DFT results

| Formula | Space group | System | Functional | Remark | Result |
|---|---|---|---|---|---|
| clean AlN(10-10) slab | - | F atom (in BF2; bonded to B) of reacted BF3 (split into BF2 (on Al and N) and F (on Al)), areal coverage of 1.08 per square nanometer | HSE06 ΔSCF on r²SCAN+rVV10 geometries | its lab check passed, but had no case like this; other products may be lower | F 1s binding energy (referenced to the vacuum level of the adsorbate-free surface, calibrated to one measured line) 692.50 eV |
| InGaZnO4 glass | - | reaction Zn-O + H2S → Zn-SH + H-O of one molecule with one Zn-O bond, at one 2.06 Å bond picked as typical, with the attacked Zn bonded to 5 O, and the leaving O to 1 Ga, 1 Zn and 2 In at angles of 95°, 104° and 125° to the bond | r²SCAN+rVV10 | this method missed its lab check on reaction energies; a learned potential made the glass; other bonds change too; the search is unsure in glasses with a metal; the molecule falls apart with no barrier; includes a lasting rearrangement of the glass | Gibbs free energy of reaction at 25 °C with each gas at 1 bar 2.26 eV; Gibbs free energy of reaction at 400 °C with each gas at 1 bar 2.91 eV; Gibbs free energy of reaction at 900 °C with each gas at 1 bar 3.74 eV |
| α-In2Se3-structured Ga2O3 single layer | - | relaxed from polar initial positions, fourfold metal on the lower side, sixfold on the upper | DFT (r2SCAN) | not checked against measurements | a-axis lattice constant 3.045 Å; distance between the top and bottom atomic planes 4.47 Å; z of the middle anion minus the mean metal z 0.243 Å; 2D polarization Pz (+z upward, normal to the layers) -25.12 pC/m; change in electrostatic potential from the vacuum below to the vacuum above -2.837 V |
| compacted amorphous SiO2 | - | reaction Si-O + H2 → Si-H + H-O of one molecule with one Si-O bond, product of attack on a representative 1.63 Å Si–O bond, attacked Si initially coordinated by 4 O, leaving O by 2 Si at 131° to that bond | r²SCAN+rVV10 | the glass is a bond-switching model | Si···O separation of the attacked centre and the leaving atom 2.92 Å; interatomic distance from the attacked Si center to the attacking H of the reacting molecule 1.46 Å; distance between the attacking H of the molecule and the transferred H 2.20 Å; d(O_leaving–H_transferred) 0.97 Å |
| the aqueous oxidation of the Si-Ge bond of SiH2(GeH3)-GeH3 (a cluster model of SiGe) by H2O2 | - | 1 further explicit water, etchant at 1 mol/L, one-step oxidation | LC-ωPBE-D3(BJ)/SMD//B3LYP-D4 | this method missed its lab check; the change with temperature is unreliable; ωB97M-V's barriers for Ge and SiGe are far above those from measured etch rates | log10 of the Eyring rate constant per bond (s⁻¹) at 80 °C and 1 M etchant -10.6 |
| hexagonal molybdenum monocarbide | P-6m2 | vacancy-assisted gold migration, substitutional on the Mo site, paired with V_Mo | RPBE on r²SCAN geometries | not checked against measurements; activation energies built on it missed their lab check | migration barrier within the (001) plane 3.57 eV; upper limit on the migration energy for diffusion in all three dimensions 3.85 eV; E_saddle,max (solute hops) − E_min (solute–vacancy pair) 2.86 eV |
| V_Si near the polar-face nitrided SiO2–4H-SiC interface | - | 6.4 Å into the 4H-SiC from interface 2, the C face, (000-1), of 4H-SiC against nitrided SiO2, at a site bonded to 4 C | TASK | one site in one model; a metastable level in HSE06; the defect moves or rebonds away from this site; the same calculation in HSE06 missed its lab check | +1/-1 trap level above the valence band edge of 4H-SiC 1.40 eV |
| hydroxylated bixbyite In2O3(111), with 3.4 bridging OH per nm² | - | reaction OH* + phenol → OPh* + H2O (surface group's replacement), 1.78 nm² cell | ωB97M-V//r²SCAN+rVV10 | not checked against measurements | adsorption energy before reaction (negative if bound) -1.56 eV; overall reaction energy at the best site found, separated reactants to separated products -0.80 eV |
| bare Ru(10-10) | - | ordered monolayer of the amine C4H11N (R-NH2 → RNH2*, R = butyl), 4.36 molecules per nm², 1 per cell | r²SCAN+rVV10 on rev-vdW-DF2 geometries | this kind of calculation missed its lab check; such changes were mostly too negative | work function shift relative to the uncoated surface -2.79 eV |
| rutile titanium dioxide | P42/mnm | mercury on the titanium site, net magnetization 0 μB (q = 0), 1 μB (q = -1), metastable geometry for q = 0 | HSE06 + one-dimensional multiphonon theory | one charge is never the lowest (negative U); depends on the cell's size; the host also self-traps holes; other routes probably dominate; such values missed their lab check badly, and real capture can be far faster | direct multiphonon hole capture cross-section at 300 K, charge state -1 2.3e-18 cm²; direct multiphonon hole capture cross-section at 150 K, charge state -1 3.9e-18 cm²; direct multiphonon hole capture cross-section at 450 K, charge state -1 1.6e-18 cm²; nonradiative hole capture coefficient at 300 K, direct multiphonon emission, for a centre initially in charge state -1 1.7e-11 cm³/s; apparent activation energy Eσ for hole capture at charge -1, from the cross-section near 300 K -0.02 eV |
| a-In-Zn-O (cation ratio In:Zn = 5:1) | - | In atom (bonded to 5 O; 3.56 Å from the defect) at interstitial H (charge -1; as H on metal; nearest metals In at 1.8 Å, In at 1.9 Å, Zn at 2.2 Å, Zn at 3.5 Å and In at 3.5 Å) | LAK on r²SCAN geometries | such values missed their lab check, which had only other elements; a learned potential made the glass; usually not the lowest form at this charge | ¹¹⁵In C_Q -239 MHz |
| wurtzite AlN with Ca on 8.33% of the cation sites and Hf on 8.33% of the cation sites | - | (0001) film at +2% biaxial strain, one quasi-random Al40Ca4Hf4N48 cell, uniform polarization reversal through the layered hexagonal structure | r²SCAN+rVV10 | - | average anion displacement relative to the cations 1.043 Å; anion effective charge Z_eff averaged over its displacement -3.06 e |
| Si self-diffusion in bulk diamond-cubic Si | - | charge 0 | DFT (PBEsol) | not checked against measurements; not relaxed in its magnetic state | VFE of Si 3.53 eV |
| orthorhombic germanium selenide | - | argon at an interstitial site | r²SCAN+rVV10 | this charge state isn't settled | nearest-neighbour Ar–Ge distance, charge state +1 2.78 Å |
| hexagonal yttrium | P63/mmc | (01-12) cleavage, bulk interplanar distance at the cut d = 1.42 Å | r²SCAN+rVV10 on r²SCAN geometries | not checked against measurements | work of cleavage into two relaxed (1×1) surfaces 2.39 J/m²; unrelaxed cleavage energy (total for both faces) 2.51 J/m²; peak cohesive stress in unrelaxed cleavage, approximated by the stress at r2SCAN's peak-stress opening 9.32 GPa |
| Mo(110) covered by a half-monolayer O adlayer in threefold hollows, (2×1) periodicity | - | one impact of a neutral 50 eV Ar atom, incident at 55° from the normal, on a line that passes 1.28 Å from O 1.1 Å above the top and 1.56 Å from Mo at the top, slab at 0 K, depths below the host's highest atom, negative above it | r²SCAN molecular dynamics | one trajectory, not a mean | kinetic energy of the substrate at t = 0.8 fs 0.00 eV; kinetic energy of the substrate at t = 5 fs 0.00 eV; kinetic energy of the substrate at t = 9.2 fs 0.00 eV; kinetic energy of the substrate at t = 13.4 fs 0.08 eV; kinetic energy of the substrate at t = 17.7 fs 0.97 eV; kinetic energy of the substrate at t = 22.1 fs 3.56 eV |